transition-state theory on HSE06-D3(BJ)//r2SCAN+rVV10 with a ωB97M-V cluster correction gives the reaction GeCl2(g) → GeCl2* (addition to dangling bonds; the Ge atom bridges the two sites) at the two atoms of one dimer (bare Si and bare Si) on otherwise H-passivated Si(001)-2×1 surface (surface cell area 2.36 nm²) (remark: r2SCAN+rVV10 missed its lab check on barriers; a barrierless path may exist; a lower path may exist) a decadic logarithm of the rate per available site in 1/s, from the gas phase over the barrier, at 1 Torr and 1000 °C of 4.1, a log10 k (s⁻¹) for barrier crossing from the adsorbed state, 400 °C of 1.0, a log10 k (s⁻¹) for barrier crossing from the adsorbed state, 600 °C of 3.7, a log10 k (s⁻¹) for barrier crossing from the adsorbed state, 800 °C of 5.4 and a log10 k (s⁻¹) for barrier crossing from the adsorbed state, 1000 °C of 6.5.

transition-state theory on HSE06-D3(BJ)//r2SCAN+rVV10 gives the reaction O-H* + MoCl5 → O-MoCl4* + HCl (first ligand exchange) on hydroxylated (101) surface of α-cristobalite SiO$_{2}$, 4.9 OH nm⁻², all single silanols (surface cell area 1.63 nm²) (remark: r2SCAN+rVV10 missed its lab check on barriers) a decadic logarithm of the rate per available site in 1/s, from the gas phase over the barrier, at 1 Torr and 200 °C of 3.7, a decadic logarithm of the rate per available site in 1/s, from the gas phase over the barrier, at 1 Torr and 300 °C of 2.9, a decadic logarithm of the rate per available site in 1/s, from the gas phase over the barrier, at 1 Torr and 400 °C of 2.3, a log10 k (s⁻¹) for barrier crossing from the adsorbed state, 100 °C of 5.3, a log10 k (s⁻¹) for barrier crossing from the adsorbed state, 200 °C of 6.7 and a log10 k (s⁻¹) for barrier crossing from the adsorbed state, 300 °C of 7.6.